r2SCAN+U+rVV10 shifted to the HSE06 gap run on Cr₂AmF₁₂ in P1̄ finished: n(589 nm) at 54° from the a axis = 0.89, refractive index at 589 nm at 37° to the c axis = 1.27, n(589 nm) at 39° from the a axis = 2.01
r2SCAN+rVV10 run on Ba6SbI5 in C2/m finished: Ba 5d partial density of states at the Fermi level per eV per Ba atom = 0.90, Sb 5s partial density of states at the Fermi level per eV per Sb atom = 0.006, Sb 5p partial density of states at the Fermi level per eV per Sb atom = 0.083, I 5p partial density of states at the Fermi level per eV per I atom = 0.043
r2SCAN+rVV10 run on U₃Sb₄ in I4̄3d finished: real part of the dielectric constant at a wavelength of 633 nm = 9.1, imaginary part of the dielectric function at 633 nm = 20
DFT-r2SCAN run on Zn₂VO₄(OH) in Pnma finished: formation energy from the elements = -1.93 eV per atom